1. InGaZnO4 in the amorphous state, Ga atom (with a share of the trapped electrons; neighbours O at 1.88, 1.88, 1.90, 2.07 and 2.09 Å; nearest metal In at 2.93 Å; 2.24 Å from the defect) at an O vacancy (charge 0; the missing O was bonded to 3 In and 1 Ga; nearest metals In at 1.7 Å, In at 2.2 Å, Ga at 2.2 Å, In at 2.3 Å and Ga at 3.5 Å): LAK on r2SCAN geometries (remark: such values missed their lab check; a learned potential made the glass; it may ionize in a larger cell) quadrupole coupling C_Q of ⁷¹Ga -19.8 MHz, field-gradient asymmetry η 0.60
2. amorphous Ga2O3, Ga atom (bonded to 5 O at 1.81 to 2.30 Å) (the lower in coupling of 2 such), defect-free, quenched sample 1: HSE06 on r2SCAN geometries (remark: such values missed their lab check; a learned potential made the glass) quadrupole coupling C_Q of ⁷¹Ga -24.8 MHz
3. amorphous phase of In-Ga-Zn-O with 1:3:2 cation stoichiometry, Ga atom (bonded to 4 O and 1 H; to 4 O without the defect; 1.80 Å from the defect) at interstitial H (charge -1; as H on metal; nearest metals Zn at 1.6 Å, Ga at 1.8 Å, Zn at 2.8 Å, Zn at 2.9 Å and Ga at 2.9 Å): r2SCAN meta-GGA (remark: such values missed their lab check; a learned potential made the glass; usually not the lowest form at this charge) quadrupole coupling C_Q of ⁷¹Ga -13.6 MHz, field-gradient asymmetry η 0.30